DFT results

When SrGaTaO5 in C2/c is calculated with DFT-HSE06, the calculated band gap is 5.22 eV.
We ran DFT-PBEsol on barium bismuth oxide (BaBiO3) in Pm-3m (at 2 gigapascals) and found that its calculated band gap is 0.00 eV.
When Ba6ZrO8 in Fm-3m (+4.5% [110]/[001] shear strain) is calculated with SG4, the calculated band gap is 2.61 eV.
When C4H4N8 in P2_1/c (at 1.5 gigapascals) is calculated with HSE06+D3, the calculated band gap is 3.45 eV.
When Ba2CuF6 in I4/mmm is calculated with DFT-r2SCAN, the calculated band gap is 0.00 eV.
We ran DD-PBE0 on C28H30O2S2 in P-1 (at 1.5 GPa) and found that its calculated band gap is 2.12 eV.
We ran GW (G0W0 from PBEsol) on InYAl2N4 in P3m1 and found that its calculated band gap is 2.25 eV.
When C20H16 in P-1 (at 4.5 GPa) is calculated with HISS, the calculated band gap is 3.82 eV.